First-principles data

gaseous NbCl4(NHtBu), name: (tert-butylamido)tetrachloroniobium; ωB97M-V//ωB97X-D3(BJ); contribution of nitrogen 2p atomic orbitals to the molecular orbital that loses an electron on vertical ionization 50 %; contribution of chlorine 3p atomic orbitals to the molecular orbital that loses an electron on vertical ionization 28 %; contribution of carbon 2p atomic orbitals to the molecular orbital that loses an electron on vertical ionization 12 %; contribution of niobium 4d atomic orbitals to the molecular orbital that loses an electron on vertical ionization 6 %; rms radius of the hole orbital for vertical ionization 2.1 Å
gaseous Hf(GeH3)(NMe2)3, name: tris(dimethylamido)(germyl)hafnium; ωB97M-V//ωB97X-D3(BJ); contribution of nitrogen 2p atomic orbitals to the molecular orbital that loses an electron on vertical ionization 66 %; contribution of hydrogen 1s atomic orbitals to the molecular orbital that loses an electron on vertical ionization 18 %; contribution of hafnium 5d atomic orbitals to the molecular orbital that loses an electron on vertical ionization 8 %; rms radius of the hole orbital for vertical ionization 1.6 Å
gaseous La(NMe2)2(OH), name: bis(dimethylamido)(hydroxo)lanthanum; ωB97M-V//ωB97X-D3(BJ); contribution of nitrogen 2p atomic orbitals to the molecular orbital that loses an electron on vertical ionization 72 %; contribution of hydrogen 1s atomic orbitals to the molecular orbital that loses an electron on vertical ionization 18 %; contribution of lanthanum 5d atomic orbitals to the molecular orbital that loses an electron on vertical ionization 5 %; rms radius of the hole orbital for vertical ionization 1.8 Å